Calculated properties

r2SCAN+rVV10 gives Ca4MgN (Cmcm) an enthalpy of formation of -0.47 eV atom⁻¹.

r²SCAN gives Li2Ga2GeS6 (Fdd2) an enthalpy of formation of -0.94 eV atom⁻¹.

the study of a defect (r2SCAN, against HSE06's band edges, with one trapped carrier's self-interaction removed) predicts that an interstitial Li atom (Liᵢ) in wolframite-type GaTaO₄ has a defect formation energy (DFE) with EF at the center of the band gap, under defect-favoring growth conditions of -0.09 eV and an interstitial E_f at EF = Eg/2 (elemental chemical potential) of -2.24 eV.

r2SCAN+rVV10 gives Sc6GeSe5 (C2/m) (remark: 99% if the elements aren't told apart) a surface area fraction of the dominant form on the equilibrium crystal shape of 66 %.

r2SCAN+U predicts that PbMnTeO₆ (P312) has an enthalpy of formation of -1.53 eV atom⁻¹.

HSE06 predicts that a neutral O vacancy in ZnGaAlO4 (Imma) (O-rich) has an E_f of 5.30 eV.

r2SCAN+rVV10 predicts that parkerite (Ni₃Bi₂S₂) has a shear modulus of 21 GPa and a modulus of elasticity of 58 GPa.

an optimally tuned hybrid gives CaS₃O₁₀ (P2₁/c) a calculated band-gap energy of 9.68 eV.

HSE06 predicts that CrTi₂O₅ (C2/c) has a calculated band-gap energy of 1.57 eV.

r²SCAN gives AgSn₂Sb₃ (Immm) an enthalpy of formation of 0.09 eV atom⁻¹.

r²SCAN gives the (11-2) surface of Mg3AuGa3 (C2/m) a WF of 3.87 eV.

r²SCAN gives Ag₃GeP₇ (P2₁/m) a mean atomic volume of 19.2 A^3/atom.

r²SCAN gives the (001) surface of Ag₃Au₄ (Immm) a surface energy σ of 1.04 J/m2.

r²SCAN gives Cu2MgSiS4 (Pmn21) an enthalpy of formation of -0.85 eV atom⁻¹.

r²SCAN predicts that an interstitial P atom (Pᵢ) in Nb₃C (Pmmn) has a Δμ_tot of the cell upon incorporation of a single P atom of 0.00 Bohr magnetons.

DD-r2SCANH with spin-orbit coupling predicts that Mg₂CdTe₃ (Cc) has a calculated band-gap energy of 2.98 eV.

r²SCAN predicts that the (011̄2) surface of Sr₂NiRh₃ (R3̄m) (remark: on (01−12), with the saddle 0.88 eV below the gas) has a r2SCAN activation energy for H₂O dissociation from the gas phase of 0.00 eV.

r2SCAN+rVV10 gives the (001) surface of SrIBr (Pnma) a surface energy σ of 0.36 J/m2.

Experiment gives Sr3Al2O6 (Pa-3) a formation enthalpy of -844.79 kcal/mol (298 K). r²SCAN gives Sr₃Al₂O₆ (R3̄m) an enthalpy of formation of -3.20 eV atom⁻¹.

r²SCAN predicts that the (001) surface of Y₃BiS₆ (P2₁/m) has a surface energy σ of 0.54 J/m2.

r²SCAN gives Na₂NiH₄ (I4/mmm) a net magnetic moment μ of 0.00 μB/atom.

the study of doping limits (r2SCAN, against HSE06's band edges) predicts that GaAl₂N₃ (Cm) has an n-type dopability limit below the conduction-band minimum (CBM) of -0.17 eV, a p-type dopability limit above the valence band edge of 0.42 eV and a lower of the n-type and p-type doping limits of -0.17 eV.

r2SCAN+U gives Mg₂₄Zn₄Ni₃SnO₃₂ (I4/mmm) a crystal density of 4.49 g/cm^3, a formation energy with respect to competing phases of 82 meV/atom and a Fermi-level density of states of 0.02 per eV per atom.

r2SCAN, against HSE06's band edges predicts that Fe on the Al site (FeAl) in In₃AlP₄ (P4̄3m) has an acceptor energy level EA measured from the top of the valence band of 1.08 eV and an energy separation between the deepest defect level and the nearest band edge of 0.92 eV.